harmonic transition-state theory on rev-vdW-DF2 run on the reaction CH2CHC* → CHCHC* + H* on Ru(0001) (remark: this method missed its lab check on barriers) finished: log₁₀ of the forward rate constant k_f (s⁻¹) at 200 °C = 10.7, log₁₀ of the forward rate constant k_f (s⁻¹) at 300 °C = 11.1, log₁₀ of the forward rate constant k_f (s⁻¹) at 400 °C = 11.4, log10 k_b (s⁻¹ per site, unit coverages) at 300 °C = 8.2
harmonic transition-state theory on RPBE//rev-vdW-DF2 run on MoO(C6H6)(a) → Mo(C6H6)(a) + O(a) on the Mo(110) facet (remark: the saddle has no imaginary mode on a rigid slab; the barrier may be too low, as DFT didn't follow the whole path) finished: log₁₀ of the forward rate constant k_f (s⁻¹) at 200 °C = 4.3, log₁₀ of the forward rate constant k_f (s⁻¹) at 300 °C = 5.8, log₁₀ of the forward rate constant k_f (s⁻¹) at 400 °C = 6.8, log10 k_b (s⁻¹ per site, unit coverages) at 300 °C = 3.4